Simulation summary

Crystal & Case & Theory & Remark & ¹⁷O quadrupole coupling constant (C_Q) [MHz] \\
\hline
amorphous In-Ga-Zn oxide (In:Ga:Zn = 3:2:1) & O atom (bonded to 3 In and 1 Ga at 1.87 to 2.29 Å), defect-free, quenched sample 3 & HSE06 on r2SCAN geometries & such values missed their lab check; a learned potential made the glass & 2.61 \\